Formula; System; Method; Perpendicular height of hafnium measured from the outermost atoms of the clean surface [angstrom]; off-site displacement of Hf [angstrom]; Shortest Hf–Ti distance [angstrom]; Shortest Hf–Si distance [angstrom]; net charge on hafnium (Bader partitioning) [e]; Largest shift in a host atom's position [angstrom]
Hf_Si in TiSi(210) (Si/Ti-terminated, site depth 5.0 Å); a > c > b; rev-vdW-DF2; -4.66; 0.58; 2.59; 2.64; 0.33; 0.49